Calculated properties

Compound, Space group, Case, Method, Result
Na2Nd2Cu(BO3)3, Ima2, -, r²SCAN, density 4.67 g/cm³
Pd5Tl, C2/m, -, r²SCAN, volume 16.0 Å³/atom
Mg2ZnO3, C2/c, -, r2SCAN+rVV10, magnetic moment 0.00 μB/atom
Ag2In8As7Te3, C2, "(010) surface plane, slab: large", RPBE, adsorption energy of H by RPBE -0.48 eV; adsorption energy of Cl by RPBE -0.35 eV; adsorption energy of H less that of Cl by RPBE -0.14 eV
SrCu2SnSe4, Ama2, -, r2SCAN+rVV10, formation energy -0.83 eV/atom
YV17B36, P6/mmm, no spin, r²SCAN, density 5.17 g/cm³; cohesive energy 6.39 eV/atom; states at Fermi level 0.381 per eV per atom
Y7InN7, P4/nmm, -, r²SCAN, density 5.87 g/cm³; energy above competing phases 40 meV/atom; cohesive energy 6.11 eV/atom; states at Fermi level 0.07 per eV per atom
Tl6W2TeO18, P2_1, -, r2SCAN+rVV10, magnetic moment 0.00 μB/atom
Ba31CaTi7SiN32, P1, -, r2SCANh, volume 20.8 Å³/atom
Cs3CuWS5, P2_1/m, -, r2SCAN+rVV10, volume 34.0 Å³/atom
Ni3Mn3V4O16, C2221, -, r2SCAN+U, shear modulus 58 GPa; Young's modulus 150 GPa
ZnBeTe2, Pna2_1, -, r²SCAN, formation energy -0.51 eV/atom